Relaxed structures from a DFT study of interstitial O near the interface of monoclinic HfO2(001) on amorphous SiO2

They can include metastable forms and reference structures, such as a clean host or a free molecule. Learned potentials proposed many of the starting structures, and made any amorphous part.

A periodic cell (Hf50O179Si39, charge -1, net moment 1 μB), relaxed in r2SCAN:
268
Lattice="11.4649 0 0 0.1224 11.5557 0 0 0 26.6217" pbc="T T T"
O 10.492 1.843 0.105
O 0.528 4.086 0.053
O 2.879 8.648 0.101
O 7.936 8.841 0.112
O 3.45 11.328 0.084
O 1.173 6.735 0.215
O 6.165 4.168 0.294
O 2.783 2.303 0.511
O 9.641 5.302 0.523
O 0.586 9.319 0.521
O 7.447 0.255 0.636
Hf 5.673 11.409 0.705
O 5.455 7.013 0.772
Hf 3.543 6.784 0.977
Hf 9.996 9.02 0.986
Hf 0.783 2.238 1.222
Hf 7.767 4.493 1.243
Hf 9.128 0.786 1.408
Hf 4.741 3.197 1.381
Hf 0.141 5.587 1.589
Hf 2.418 10.108 1.557
O 3.625 4.896 1.747
Hf 6.833 7.986 1.683
O 1.201 0.319 1.77
O 8.317 2.688 1.8
O 5.872 9.728 1.892
O 10.641 7.358 2
O 5.489 1.453 2.356
O 10.146 10.692 2.407
O 0.931 3.778 2.541
O 7.765 6.168 2.464
O 3.311 8.365 2.574
O 10.826 1.754 2.736
O 8.627 8.674 2.722
O 6.308 4.026 2.817
O 1.706 6.281 2.81
O 3.887 10.978 2.761
O 3.569 2.861 3.23
O 10.352 5.127 3.236
O 8.165 0.568 3.297
O 1.272 9.747 3.278
O 5.914 7.589 3.507
Hf 0.232 0.014 3.658
Hf 7.167 2.307 3.691
Hf 2.644 4.625 3.7
Hf 9.515 6.981 3.718
Hf 4.862 9.36 3.754
Hf 4.001 1.062 4.03
Hf 1.803 7.939 4.139
Hf 8.692 10.305 4.106
Hf 10.886 3.36 4.159
Hf 6.343 5.691 4.179
O 1.964 0.795 4.396
O 6.679 10.043 4.45
O 8.88 3.063 4.484
O 4.346 5.399 4.468
O 11.256 7.567 4.555
O 5.896 1.32 5.029
O 10.58 10.559 5.046
O 1.343 3.644 5.094
O 8.251 5.934 5.113
O 3.684 8.254 5.164
O 11.178 1.477 5.326
O 4.4 10.734 5.345
O 6.628 3.787 5.378
O 2.096 6.09 5.41
O 8.979 8.393 5.368
O 3.627 2.05 5.898
O 1.399 8.976 5.924
O 8.312 11.276 5.943
O 10.532 4.378 5.966
O 5.989 6.581 6.058
Hf 1.623 1.744 6.283
Hf 10.882 8.626 6.345
Hf 6.309 10.957 6.306
Hf 8.508 4.06 6.35
Hf 3.959 6.36 6.388
Hf 9.939 0.42 6.714
Hf 5.352 2.749 6.718
Hf 0.811 5.074 6.791
Hf 7.734 7.345 6.796
Hf 3.148 9.653 6.755
O 2.182 11.45 7.028
O 8.969 2.221 7.079
O 4.402 4.533 7.131
O 6.733 9.112 7.082
O 11.36 6.869 7.224
O 6.249 1.046 7.648
O 10.925 10.275 7.64
O 1.695 3.356 7.698
O 8.618 5.651 7.762
O 4.048 7.955 7.772
O 0.142 1.298 7.924
O 4.822 10.52 7.939
O 7.049 3.632 7.989
O 2.492 5.922 8.044
O 9.387 8.192 8.022
O 8.898 0.103 8.536
O 4.32 2.432 8.534
O 2.059 9.306 8.516
O 11.223 4.737 8.616
O 6.712 7.038 8.686
Hf 7.953 1.887 8.901
Hf 1.142 11.127 8.868
Hf 3.372 4.216 8.985
Hf 5.707 8.808 8.959
Hf 10.279 6.527 9.079
Hf 4.764 0.607 9.299
Hf 0.217 2.913 9.357
Hf 7.15 5.208 9.448
Hf 9.429 9.826 9.358
Hf 2.551 7.564 9.481
O 2.764 0.248 9.663
O 7.431 9.565 9.682
O 9.681 2.54 9.751
O 5.136 4.882 9.868
O 0.586 7.108 9.927
O 6.651 0.851 10.24
O 11.335 10.123 10.188
O 2.088 3.18 10.29
O 9.01 5.418 10.386
O 4.493 7.729 10.403
O 0.52 1.006 10.51
O 7.383 3.303 10.542
O 5.181 10.233 10.538
O 2.879 5.61 10.65
O 9.749 7.937 10.717
O 4.382 1.622 11.072
O 2.187 8.837 11.134
O 9.038 10.881 11.135
O 11.316 3.882 11.233
Hf 2.379 1.208 11.52
O 6.759 6.089 11.51
Hf 9.269 3.602 11.583
Hf 7.11 10.464 11.604
Hf 4.758 5.903 11.654
Hf 0.175 8.241 11.734
Hf 6.214 2.193 11.838
Hf 10.834 11.505 11.786
Hf 1.601 4.585 12.042
Hf 3.926 9.476 11.956
O 7.531 8.726 12.317
Hf 8.455 7.013 12.361
O 3.096 11.155 12.372
O 9.7 1.673 12.458
O 5.073 3.851 12.546
O 1.518 6.875 12.605
O 11.075 9.819 12.724
O 7.293 0.653 12.804
O 2.593 2.881 12.816
O 4.074 7.689 13.019
O 0.736 0.614 13.118
O 7.735 3.007 13.06
O 9.389 4.954 13.057
O 5.558 10.532 13.139
O 10.523 7.073 13.173
O 3.334 5.373 13.291
O 4.832 1.591 13.609
Si 8.448 1.614 13.579
Si 4.034 3.077 13.57
Si 2.779 6.869 13.618
O 0.503 4.767 13.652
Si 10.616 5.578 13.933
O 1.718 9.759 14.244
Si 5.207 0.091 14.314
O 8.055 6.929 14.324
Si 0.933 11.232 14.433
O 8.931 1.195 15.004
O 3.767 3.428 15.078
O 2.386 7.369 15.108
O 10.962 10.932 15.126
O 4.156 10.998 15.193
O 6.328 0.477 15.39
O 10.432 5.415 15.531
O 9.061 9.034 15.54
O 1.696 0.417 15.591
Si 1.692 8.773 15.553
Si 8.205 7.655 15.741
O 7.772 2.723 15.964
O 0.157 8.591 15.996
Si 10.427 9.716 16.044
O 6.745 7.965 16.349
Si 3.008 11.124 16.3
Si 6.749 1.616 16.492
Si 4.227 3.521 16.612
O 2.511 9.612 16.684
O 4.523 5.095 16.809
O 5.43 2.515 16.904
O 8.89 6.798 16.963
Si 10.156 5.806 17.072
O 2.983 3.037 17.536
O 3.376 0.36 17.602
O 4.509 7.685 17.553
O 10.221 10.233 17.554
O 11.444 6.595 17.659
Si 5.993 8.338 17.713
O 7.088 0.791 17.858
Si 4.068 6.168 17.922
O 6.101 9.932 17.857
O 2.49 6.081 18.133
O 9.943 4.613 18.189
Si 2.852 1.675 18.393
Si 6.863 11.054 18.749
O 1.302 1.445 18.756
Si 1.071 6.369 18.812
O 6.569 7.712 19.116
Si 9.896 10.491 19.103
O 4.853 5.72 19.266
O 8.289 10.521 19.352
O 10.478 0.31 19.574
O 3.815 1.793 19.681
Si 10.627 4.332 19.656
O 0.584 5.114 19.711
O 1.213 7.689 19.713
Si 0.175 1.37 19.91
O 5.78 11.351 19.924
O 10.895 2.787 19.994
Si 6.06 6.475 20.02
O 10.592 9.313 19.99
O 7.298 5.489 20.288
Si 0.59 8.897 20.548
O 1.658 10.129 20.49
Si 4.663 0.826 20.66
O 9.718 4.868 20.889
O 0.967 0.974 21.295
O 3.516 0.051 21.549
O 5.69 1.761 21.48
Si 8.252 5.026 21.506
O 5.429 6.878 21.475
Si 2.051 11.246 21.615
O 5.16 4.249 21.983
O 7.671 3.601 22.086
O 0.458 8.455 22.106
Si 6.166 3.027 22.332
Si 4.999 5.756 22.562
O 8.251 6.189 22.665
O 3.515 5.885 23.128
O 1.647 10.592 23.067
Si 0.692 9.31 23.45
O 6.033 2.492 23.869
O 5.971 5.87 23.854
Si 7.38 6.616 23.98
O 10.727 9.781 24.014
O 10.126 0.697 24.336
O 7.122 8.184 24.252
O 11.231 2.987 24.416
O 1.706 4.681 24.367
O 8.246 10.45 24.525
O 3.521 1.444 24.583
Si 3.211 5.194 24.572
O 1.319 8.383 24.613
O 10.708 5.506 24.755
Si 9.779 10.777 24.829
Si 4.801 2.443 24.892
O 4.137 3.906 24.932
Si 0.327 4.361 25.065
Si 11.09 1.613 25.207
O 8.142 6.03 25.292
Si 7.257 9.421 25.307
O 1.125 1.071 25.669
O 3.443 6.228 25.733
O 5.92 10.192 25.736
Si 9.681 6.219 25.774
Si 2.76 1.099 25.975
O 10.136 7.726 26.013
Si 1.378 8.218 26.211
O 5.221 1.837 26.358
O 9.957 10.782 26.446

A periodic cell (Hf50O179Si39, charge -1, net moment 1 μB), relaxed in r2SCAN:
268
Lattice="11.4649 0 0 0.1224 11.5557 0 0 0 26.6217" pbc="T T T"
O 10.491 1.851 0.138
O 0.527 4.096 0.088
O 2.884 8.654 0.137
O 7.936 8.836 0.136
O 3.451 11.334 0.109
O 1.167 6.747 0.233
O 6.176 4.173 0.32
O 2.787 2.312 0.537
O 9.646 5.322 0.55
O 0.591 9.332 0.554
O 7.457 0.253 0.677
Hf 5.68 11.415 0.73
O 5.449 7.013 0.826
Hf 3.534 6.791 1.022
Hf 9.997 9.036 1.014
Hf 0.785 2.256 1.255
Hf 7.772 4.507 1.276
Hf 9.131 0.805 1.447
Hf 4.75 3.205 1.409
Hf 0.143 5.605 1.622
Hf 2.423 10.123 1.588
Hf 6.831 7.996 1.719
O 1.201 0.336 1.795
O 8.32 2.704 1.832
O 3.625 4.895 1.77
O 5.867 9.737 1.915
O 10.637 7.372 2.025
O 5.499 1.466 2.388
O 10.146 10.71 2.43
O 7.772 6.181 2.5
O 0.935 3.796 2.572
O 3.315 8.385 2.608
O 10.828 1.778 2.765
O 6.31 4.044 2.844
O 1.724 6.304 2.82
O 8.627 8.694 2.752
O 3.889 10.999 2.79
O 8.182 0.597 3.348
O 3.582 2.878 3.264
O 10.37 5.154 3.284
O 1.273 9.769 3.304
O 5.93 7.615 3.551
Hf 0.23 0.034 3.683
Hf 7.17 2.332 3.732
Hf 2.652 4.641 3.724
Hf 9.514 7.001 3.754
Hf 4.864 9.381 3.788
Hf 4.008 1.078 4.067
Hf 8.681 10.32 4.141
Hf 10.885 3.378 4.199
Hf 6.351 5.706 4.216
Hf 1.804 7.962 4.166
O 1.964 0.823 4.415
O 8.879 3.111 4.507
O 4.347 5.437 4.484
O 6.671 10.083 4.474
O 11.256 7.597 4.576
O 5.907 1.337 5.077
O 1.346 3.674 5.119
O 10.576 10.579 5.069
O 8.259 5.952 5.156
O 3.683 8.281 5.194
O 11.171 1.492 5.341
O 6.623 3.808 5.402
O 2.094 6.123 5.424
O 8.974 8.413 5.397
O 4.394 10.761 5.372
O 3.631 2.061 5.935
O 1.395 9.004 5.943
O 10.538 4.357 6.049
O 8.311 11.242 6.003
O 5.992 6.593 6.096
Hf 1.623 1.767 6.296
Hf 6.301 10.988 6.349
Hf 8.5 4.062 6.403
Hf 3.96 6.393 6.41
Hf 10.876 8.673 6.364
Hf 9.926 0.447 6.739
Hf 5.365 2.767 6.768
Hf 0.815 5.133 6.812
Hf 7.733 7.369 6.833
Hf 3.136 9.689 6.785
O 8.868 2.175 7.051
O 4.383 4.55 7.133
O 6.712 9.13 7.102
O 2.16 11.481 7.051
O 11.341 6.914 7.237
O 6.256 1.062 7.721
O 1.691 3.39 7.716
O 10.927 10.302 7.668
O 8.624 5.673 7.809
O 4.039 7.991 7.798
O 0.121 1.35 7.922
O 7.024 3.661 8.005
O 2.491 5.97 8.045
O 4.804 10.555 7.961
O 9.379 8.229 8.066
O 2.044 9.344 8.538
O 8.956 0.142 8.622
O 4.312 2.462 8.575
O 11.357 4.878 8.702
O 6.705 7.077 8.714
Hf 1.099 11.156 8.896
Hf 7.976 1.885 8.993
Hf 3.363 4.255 8.992
Hf 5.691 8.842 8.977
Hf 10.289 6.59 9.114
Hf 4.734 0.63 9.349
Hf 0.258 2.966 9.322
O 9.631 3.1 9.374
Hf 7.122 5.231 9.446
Hf 9.428 9.837 9.432
Hf 2.528 7.601 9.502
O 2.724 0.276 9.695
O 7.415 9.612 9.702
O 5.103 4.96 9.85
O 0.558 7.228 9.973
O 11.318 10.193 10.248
O 6.627 0.843 10.307
O 2.092 3.223 10.313
O 4.469 7.753 10.433
O 0.461 1.12 10.461
O 8.976 5.536 10.456
O 5.153 10.245 10.544
O 7.276 3.395 10.552
O 2.837 5.644 10.641
O 9.755 8.007 10.785
O 9.219 1.708 10.853
O 4.368 1.631 11.125
O 2.167 8.887 11.146
O 11.278 3.805 11.272
O 9.026 10.739 11.283
Hf 9.227 3.723 11.514
O 6.727 6.087 11.544
Hf 2.317 1.196 11.558
Hf 7.083 10.455 11.643
Hf 4.735 5.932 11.654
Hf 10.553 0.255 11.774
Hf 6.214 2.197 11.85
Hf 0.183 8.376 11.792
Hf 1.585 4.591 12.03
Hf 3.915 9.463 11.971
O 7.425 8.682 12.322
Hf 8.433 7.023 12.364
O 3.131 11.162 12.383
O 5.072 3.833 12.558
O 1.487 6.904 12.573
O 2.562 2.885 12.843
O 11.188 10.072 12.796
O 0.77 0.601 12.973
O 7.215 0.653 12.96
O 7.814 3 13.024
O 4.04 7.672 13.045
O 9.397 4.998 13.067
O 5.523 10.468 13.128
O 3.293 5.36 13.244
O 10.507 7.158 13.224
O 9.768 1.306 13.341
Si 4.015 3.065 13.561
O 0.495 4.822 13.644
Si 2.733 6.847 13.604
O 4.783 1.563 13.67
Si 8.285 1.632 13.792
Si 10.617 5.64 13.941
O 1.622 9.495 14.12
Si 0.675 10.941 14.112
O 8.021 6.884 14.343
Si 5.145 11.552 14.273
O 3.936 10.85 15.037
O 3.84 3.511 15.063
O 2.328 7.221 15.13
O 10.779 10.813 15.077
O 1.435 0.176 15.347
O 8.046 1.756 15.399
O 6.064 0.212 15.481
O 10.446 5.424 15.545
Si 1.583 8.621 15.503
O 8.916 8.989 15.653
Si 8.127 7.567 15.779
O 11.496 8.437 15.9
Si 10.353 9.607 16.031
Si 2.762 11.028 16.117
Si 6.765 1.376 16.335
O 6.655 7.814 16.391
Si 4.461 3.564 16.536
O 5.832 2.692 16.578
O 2.347 9.519 16.62
O 4.667 5.135 16.836
O 8.847 6.716 16.994
Si 10.164 5.793 17.09
O 3.207 0.324 17.365
O 3.324 2.979 17.517
O 4.456 7.703 17.649
O 10.3 10.123 17.555
O 11.424 6.597 17.717
O 7.113 0.759 17.793
Si 5.973 8.297 17.755
Si 4.069 6.152 17.946
O 6.206 9.884 17.857
O 2.483 5.993 18.093
O 9.972 4.561 18.179
Si 2.925 1.619 18.28
O 1.37 1.628 18.691
Si 6.962 11.012 18.739
Si 1.092 6.327 18.824
Si 10.016 10.46 19.087
O 6.55 7.686 19.161
O 4.811 5.705 19.316
O 8.408 10.553 19.331
O 10.639 0.282 19.473
O 3.901 1.562 19.553
Si 10.636 4.297 19.665
O 0.595 5.075 19.723
O 1.284 7.633 19.739
Si 0.275 1.39 19.856
O 10.901 2.752 20.017
O 10.682 9.302 20.017
O 5.925 11.292 19.952
Si 6.035 6.447 20.06
O 7.274 5.453 20.303
O 1.76 10.077 20.49
Si 4.745 0.74 20.644
Si 0.677 8.859 20.567
O 9.704 4.843 20.877
O 1.096 0.958 21.21
O 5.704 1.77 21.428
Si 8.245 5.008 21.517
O 5.427 6.86 21.517
Si 2.135 11.215 21.599
O 3.734 11.546 21.562
O 5.151 4.234 22.012
O 7.668 3.586 22.106
O 0.528 8.441 22.128
Si 6.16 3.008 22.336
Si 5.001 5.738 22.605
O 8.251 6.181 22.665
O 1.681 10.605 23.053
O 3.521 5.881 23.174
Si 0.727 9.326 23.462
O 6.012 2.442 23.858
O 5.99 5.848 23.882
Si 7.392 6.611 23.993
O 10.756 9.806 24
O 7.12 8.177 24.27
O 10.124 0.706 24.361
O 1.723 4.655 24.407
O 11.22 2.998 24.451
O 8.266 10.428 24.536
O 3.512 1.447 24.611
Si 3.221 5.186 24.617
O 1.341 8.418 24.644
O 10.732 5.526 24.784
Si 9.795 10.775 24.843
Si 4.802 2.43 24.911
O 4.165 3.905 24.955
Si 0.333 4.366 25.1
Si 11.085 1.62 25.239
O 8.166 6.033 25.297
Si 7.266 9.416 25.328
O 1.121 1.079 25.694
O 3.447 6.22 25.777
Si 9.696 6.236 25.799
O 5.937 10.203 25.755
Si 2.754 1.105 26.006
O 10.142 7.748 26.029
Si 1.383 8.234 26.241
O 5.231 1.837 26.378
O 9.969 10.781 26.458

A periodic cell (Hf50O179Si39, charge -1, net moment 1 μB), relaxed in r2SCAN:
268
Lattice="11.4649 0 0 0.1224 11.5557 0 0 0 26.6217" pbc="T T T"
O 10.492 1.851 0.137
O 0.527 4.097 0.088
O 2.884 8.654 0.137
O 7.936 8.836 0.136
O 3.452 11.335 0.108
O 1.167 6.747 0.233
O 6.177 4.173 0.319
O 2.787 2.312 0.536
O 9.646 5.322 0.55
O 0.591 9.332 0.554
O 7.457 0.253 0.677
Hf 5.68 11.415 0.73
O 5.45 7.013 0.826
Hf 3.534 6.791 1.022
Hf 9.998 9.036 1.014
Hf 0.786 2.256 1.255
Hf 7.772 4.507 1.276
Hf 9.131 0.805 1.447
Hf 4.751 3.206 1.409
Hf 0.144 5.605 1.622
Hf 2.424 10.123 1.588
Hf 6.832 7.996 1.719
O 1.201 0.336 1.795
O 8.321 2.704 1.832
O 3.626 4.895 1.77
O 5.868 9.737 1.914
O 10.637 7.373 2.025
O 5.5 1.466 2.388
O 10.147 10.71 2.429
O 7.772 6.181 2.5
O 0.935 3.796 2.572
O 3.315 8.385 2.607
O 10.829 1.778 2.765
O 6.31 4.044 2.844
O 1.725 6.304 2.819
O 8.627 8.694 2.752
O 3.891 10.999 2.789
O 8.183 0.597 3.348
O 3.582 2.879 3.264
O 10.371 5.154 3.284
O 1.274 9.77 3.304
O 5.93 7.615 3.551
Hf 0.23 0.034 3.683
Hf 7.17 2.332 3.732
Hf 2.652 4.641 3.724
Hf 9.514 7.001 3.754
Hf 4.864 9.381 3.788
Hf 4.008 1.078 4.067
Hf 8.682 10.32 4.141
Hf 10.886 3.378 4.199
Hf 6.351 5.706 4.216
Hf 1.805 7.962 4.166
O 1.964 0.823 4.415
O 8.88 3.111 4.507
O 4.348 5.437 4.484
O 6.671 10.083 4.474
O 11.256 7.597 4.575
O 5.908 1.337 5.077
O 1.346 3.674 5.119
O 10.576 10.579 5.069
O 8.26 5.953 5.156
O 3.684 8.281 5.194
O 11.172 1.492 5.341
O 6.624 3.808 5.402
O 2.095 6.123 5.424
O 8.975 8.414 5.397
O 4.394 10.761 5.371
O 3.632 2.061 5.935
O 1.395 9.004 5.943
O 10.538 4.357 6.048
O 8.312 11.242 6.003
O 5.993 6.594 6.096
Hf 1.623 1.767 6.296
Hf 6.301 10.988 6.349
Hf 8.501 4.062 6.403
Hf 3.961 6.393 6.41
Hf 10.877 8.674 6.364
Hf 9.926 0.447 6.739
Hf 5.366 2.767 6.768
Hf 0.816 5.133 6.812
Hf 7.734 7.369 6.833
Hf 3.137 9.689 6.785
O 8.869 2.176 7.051
O 4.384 4.55 7.133
O 6.712 9.13 7.102
O 2.161 11.481 7.051
O 11.342 6.914 7.237
O 6.257 1.062 7.721
O 1.691 3.391 7.716
O 10.927 10.302 7.667
O 8.624 5.673 7.808
O 4.04 7.991 7.798
O 0.122 1.35 7.921
O 7.024 3.661 8.005
O 2.492 5.971 8.045
O 4.805 10.555 7.961
O 9.379 8.229 8.066
O 2.044 9.345 8.538
O 8.957 0.142 8.622
O 4.313 2.462 8.575
O 11.357 4.878 8.702
O 6.705 7.077 8.714
Hf 1.099 11.157 8.896
Hf 7.976 1.885 8.993
Hf 3.364 4.255 8.992
Hf 5.692 8.842 8.977
Hf 10.29 6.59 9.114
Hf 4.735 0.63 9.349
Hf 0.258 2.966 9.321
O 9.632 3.1 9.374
Hf 7.123 5.231 9.445
Hf 9.429 9.838 9.432
Hf 2.529 7.601 9.502
O 2.725 0.276 9.695
O 7.416 9.612 9.702
O 5.104 4.96 9.85
O 0.559 7.228 9.973
O 11.319 10.193 10.248
O 6.627 0.843 10.307
O 2.092 3.223 10.313
O 4.47 7.753 10.433
O 0.461 1.121 10.461
O 8.976 5.537 10.455
O 5.154 10.245 10.544
O 7.277 3.395 10.552
O 2.838 5.644 10.641
O 9.756 8.007 10.785
O 9.22 1.709 10.854
O 4.369 1.631 11.125
O 2.167 8.887 11.146
O 11.279 3.806 11.272
O 9.026 10.739 11.283
Hf 9.228 3.723 11.513
O 6.727 6.087 11.545
Hf 2.318 1.196 11.558
Hf 7.084 10.455 11.643
Hf 4.735 5.933 11.654
Hf 10.553 0.256 11.773
Hf 6.214 2.197 11.85
Hf 0.184 8.377 11.792
Hf 1.585 4.591 12.03
Hf 3.916 9.463 11.971
O 7.425 8.682 12.322
Hf 8.433 7.023 12.364
O 3.132 11.163 12.383
O 5.073 3.833 12.558
O 1.487 6.904 12.573
O 2.563 2.885 12.842
O 11.188 10.073 12.796
O 0.77 0.601 12.973
O 7.216 0.653 12.96
O 7.815 3 13.024
O 4.04 7.672 13.045
O 9.397 4.998 13.067
O 5.524 10.468 13.128
O 3.293 5.36 13.244
O 10.508 7.159 13.224
O 9.768 1.305 13.342
Si 4.015 3.065 13.56
O 0.495 4.823 13.644
Si 2.733 6.847 13.604
O 4.783 1.563 13.67
Si 8.286 1.632 13.791
Si 10.617 5.64 13.941
O 1.622 9.495 14.12
Si 0.675 10.941 14.112
O 8.021 6.885 14.343
Si 5.145 11.552 14.273
O 3.936 10.85 15.037
O 3.84 3.511 15.063
O 2.329 7.221 15.129
O 10.778 10.813 15.078
O 1.434 0.176 15.347
O 8.046 1.757 15.399
O 6.065 0.212 15.481
O 10.446 5.423 15.545
Si 1.583 8.621 15.503
O 8.915 8.989 15.654
Si 8.127 7.568 15.78
O 11.496 8.437 15.9
Si 10.354 9.607 16.031
Si 2.762 11.028 16.117
Si 6.765 1.376 16.335
O 6.655 7.814 16.391
Si 4.461 3.563 16.535
O 5.831 2.692 16.578
O 2.347 9.519 16.62
O 4.667 5.134 16.836
O 8.848 6.717 16.994
Si 10.164 5.793 17.09
O 3.206 0.324 17.365
O 3.323 2.979 17.517
O 4.456 7.703 17.649
O 10.301 10.123 17.555
O 11.425 6.597 17.717
O 7.114 0.759 17.793
Si 5.972 8.297 17.755
Si 4.069 6.152 17.946
O 6.206 9.884 17.857
O 2.483 5.992 18.094
O 9.972 4.561 18.18
Si 2.925 1.619 18.279
O 1.37 1.628 18.69
Si 6.962 11.012 18.738
Si 1.092 6.327 18.824
Si 10.016 10.46 19.087
O 6.55 7.686 19.161
O 4.812 5.705 19.317
O 8.408 10.553 19.33
O 10.638 0.282 19.474
O 3.901 1.562 19.553
Si 10.636 4.297 19.666
O 0.595 5.075 19.724
O 1.284 7.633 19.738
Si 0.274 1.39 19.857
O 10.901 2.752 20.017
O 10.682 9.302 20.017
O 5.924 11.292 19.952
Si 6.036 6.448 20.06
O 7.275 5.453 20.303
O 1.76 10.077 20.49
Si 4.745 0.741 20.643
Si 0.677 8.859 20.566
O 9.704 4.843 20.878
O 1.097 0.958 21.21
O 5.704 1.77 21.428
Si 8.245 5.008 21.517
O 5.428 6.861 21.517
Si 2.135 11.215 21.599
O 3.734 11.546 21.562
O 5.151 4.234 22.012
O 7.668 3.586 22.106
O 0.528 8.441 22.128
Si 6.16 3.008 22.336
Si 5.001 5.739 22.605
O 8.252 6.181 22.666
O 1.681 10.606 23.053
O 3.521 5.881 23.174
Si 0.728 9.326 23.462
O 6.013 2.442 23.857
O 5.99 5.848 23.882
Si 7.392 6.611 23.993
O 10.756 9.806 24
O 7.121 8.177 24.27
O 10.124 0.706 24.36
O 1.723 4.654 24.407
O 11.22 2.998 24.451
O 8.267 10.428 24.536
O 3.512 1.447 24.61
Si 3.222 5.186 24.618
O 1.342 8.418 24.644
O 10.733 5.527 24.784
Si 9.796 10.775 24.842
Si 4.803 2.43 24.911
O 4.165 3.905 24.955
Si 0.333 4.366 25.1
Si 11.085 1.621 25.239
O 8.167 6.033 25.298
Si 7.267 9.416 25.328
O 1.122 1.079 25.694
O 3.447 6.22 25.777
Si 9.697 6.236 25.799
O 5.937 10.203 25.755
Si 2.755 1.105 26.005
O 10.143 7.748 26.029
Si 1.383 8.235 26.241
O 5.232 1.837 26.378
O 9.97 10.781 26.457
